DFT results

formula  space group  system  functional  remark  surface formation energy [J m-2]
Sc6Ru5Ge  Immm  (001) surface, 6.7 Å film  r2SCAN meta-GGA  -  2.26
(11-20)-oriented AuIn2SnBi surface  P3m1  t_film = 4.5 Å  DFT-LDA  doubtful: it includes the strain energy of another functional's geometry  0.55
(1 0 0)-oriented Sr2ZnPAs surface  Cmc21  t_film = 8.4 Å  optB88-vdW  doubtful: it includes the strain energy of another functional's geometry  0.99
(11-20)-oriented KCuTe surface  P63/mmc  t_film = 4.4 Å  PET-OMat-S+D3(BJ) (machine-learned potential)  -  0.48
(0 0 1)-oriented AuBiTe surface  P213  t_film = 3.4 Å  HSE06 hybrid DFT  doubtful: it includes the strain energy of another functional's geometry  0.13
(1 0 0)-oriented La3B2N4 surface  Immm  t_film = 3.6 Å  r2SCAN meta-GGA  -  1.03
(0 0 1)-oriented monoclinic aluminum niobate surface  -  t_film = 12.3 Å  DFT (PBEsol)  -  0.84
(1 1 0)-oriented Mg5LaAg4 surface  P4/mmm  t_film = 9.3 Å  DFT (PBEsol)  -  0.92
(1 0 1)-oriented Ti3Mo2Al surface  P4/mmm  t_film = 12.1 Å  PET-OMat-S (machine-learned potential)  -  2.19
(11-20)-oriented Cd3HgZnS5 surface  R3m  t_film = 4.1 Å  DFT (PBEsol)  -  0.31
Mn2As2O7  C2/m  (110) surface, 5.2 Å film  r2SCAN+rVV10  not the ground state  0.76
(0 0 1)-oriented scandium monogermanide surface  I41/amd  t_film = 10.0 Å  r2SCAN meta-GGA  -  1.07